{"compound": "α-cristobalite SiO2(101) surface with 4.9 single silanol groups per nm²", "system": "band of the Si-O stretch of O bonded to Hf and Si (mixed with the Hf-O stretch of O bonded to Hf and Si; one mode per cell) at the reacting site after the step Hf-O-H* + ZrCl4 → Hf-O-ZrCl3* + HCl (earlier: HfCl4 binds at O-H and loses Cl as HCl, then H2O replaces the grafted group's Cl with OH, releasing HCl (three times)), slab model with a cell area of 1.6 nm²", "method": "rev-vdW-DF2", "remark": "not checked against measurements; the product may have lower forms", "infrared intensity (per cell, field normal to the surface) [km/mol]": 300}